Simulation summary

tetragonal Nb$_4$Ag (No. 87), constrained to the Mo$_4$Ag lattice
functional: SevenNet-l3i5 (machine-learned potential)
shear modulus (Hill average): 41.94 GPa
Young's modulus (Hill average): 118.0 GPa
elastic constant C11: 255.8 GPa
elastic constant C12: 170.6 GPa
elastic constant C13: 193.7 GPa
elastic constant C33: 275.7 GPa